Computed values

According to transition-state theory on optB88-vdW//r²SCAN+rVV10 (no better than guessing on published processes), the initial uptake of tris(dimethylamino)silane after the inhibitor (dimethylamino)trimethylsilane (100 Pa; a full layer wherever it stays) on clean Ru(0001) compared with amorphous SiO2 with an OH density of 4.1 nm⁻² (precursor at 10 Pa) (remark: r2SCAN+rVV10 missed its lab check on sticking probabilities; first steps on ideal surfaces, not a film's selectivity; one patch of a glass that a learned potential made; the slab has a lower form; this approach missed its lab check on selectivity; uptake on Ru(0001) is rough; uptake on SiO2 is rough) has a lg of the substrate-to-substrate uptake rate ratio, Ru(0001) divided by SiO2, T = 150 °C of 19.3 and a lg of the substrate-to-substrate uptake rate ratio, Ru(0001) divided by SiO2, T = 250 °C of 15.8.